Computed values

r²SCAN predicts that Dy2MgGe2 (space group P4/mbm) has a first-neighbor distance r(Ge–Ge) of 2.51 Å, a nearest-neighbour Mg–Ge distance of 2.87 Å and a nearest-neighbour Dy–Ge distance of 2.94 Å.